Calculated properties

RbKHgO<sub>2</sub> [I4mm, #107], uniaxial strain ∥ [001]: -2.4%
functional: GGA-PBE
cell parameter a: 4.171 Å
length of lattice vector c: 13.94 Å
mass per unit volume: 4.892 g/cm^3
mean distance to the closest neighbouring atom: 2.258 Å
min. O–1NN distance: 1.992 Å
distance from O to its farthest first-shell neighbor: 1.995 Å

ReSTe [P-6m2, #187], external pressure of 8 GPa
functional: PBE+D3(BJ)
cell parameter a: 3.204 Å
length of lattice vector c: 12.12 Å
mass per unit volume: 10.66 g/cm^3
mean distance to the closest neighbouring atom: 2.534 Å
min. Re–1NN distance: 2.382 Å
distance from Re to its farthest first-shell neighbor: 2.686 Å

In<sub>3</sub>AlN<sub>4</sub> [R3m, #160], -0.8% equibiaxial strain in (0001)
functional: GGA-PBE
cell parameter a: 3.425 Å
length of lattice vector c: 34.28 Å
mass per unit volume: 6.114 g/cm^3
mean distance to the closest neighbouring atom: 2.064 Å
min. Al–1NN distance: 1.874 Å
distance from Al to its farthest first-shell neighbor: 2.048 Å

GaAlAs2 [P3m1]
functional: GGA-PBEsol
cell parameter a: 3.998 Å
length of lattice vector c: 6.580 Å
mass per unit volume: 4.495 g/cm^3
mean distance to the closest neighbouring atom: 2.452 Å

Mo<sub>2</sub>TeS<sub>3</sub> [Cm, #8], uniaxial strain ∥ [001]: +1%
functional: PBE+D3(BJ)
cell parameter a: 25.87 Å
b lattice parameter: 3.225 Å
length of lattice vector c: 5.616 Å
mass per unit volume: 6.027 g/cm^3
mean distance to the closest neighbouring atom: 2.454 Å
min. Te–1NN distance: 2.703 Å

Hg<sub>4</sub>ZnSeTe<sub>4</sub> [R3m, #160]
functional: GGA-PBEsol
cell parameter a: 4.498 Å
length of lattice vector c: 55.12 Å
mass per unit volume: 7.518 g/cm^3
mean distance to the closest neighbouring atom: 2.716 Å

HfTi<sub>2</sub>VO<sub>8</sub> [Pmmm, #47], uniaxial strain ∥ [001]: -1%
functional: GGA-PBE
cell parameter a: 3.050 Å
b lattice parameter: 6.578 Å
length of lattice vector c: 6.568 Å
mass per unit volume: 5.711 g/cm^3
mean distance to the closest neighbouring atom: 1.968 Å
min. O–1NN distance: 1.918 Å

In<sub>3</sub>Ga<sub>2</sub>AlN<sub>6</sub> [P3m1, #156], uniaxial strain ∥ [11-20]: -3%
functional: GGA-PBEsol
cell parameter a: 3.343 Å
length of lattice vector c: 16.52 Å
mass per unit volume: 6.306 g/cm^3
mean distance to the closest neighbouring atom: 1.997 Å
min. Ga–1NN distance: 1.922 Å
distance from Ga to its farthest first-shell neighbor: 2.023 Å